Computed values

| Compound | Symmetry | System | Method | Result |
|---|---|---|---|---|
| full-Heusler Sr₂AuBi | - | with the lattice vectors of Sr₂AuSb | SOGGA | calculated smallest direct gap 0.390 eV |
| Ta2Se3 | P21/m | -1% biaxial strain in the (010) plane | DFT (PBEsol) | frequency of the lowest Γ-point optical mode (negative values denote imaginary frequencies) 80.72 cm^-1 |